When the neutral indium vacancy in RbInO (#12) (In-rich) is calculated with r²SCAN+rVV10, the ΔE_f is 1.43 eV.